DFT results

* AlN(10-10), with one NH2 on each top Al and one H on each top N, surface N atom (bonded to Al, and to Ti of the adsorbate; accepting an H bond from N; 0.1 Å below the adsorbate-free surface's top heavy atom) beside the adsorbed product of the step N-H* + TiCl4 → N-TiCl3* + HCl, coverage 1.08 per nm²: r2SCAN on r2SCAN+rVV10 geometries (remark: the product may have lower forms) ground-state QTAIM charge of N -1.57 e, atoms-in-molecules (AIM) charge on N with the core vacancy present and its charge counted -1.27 e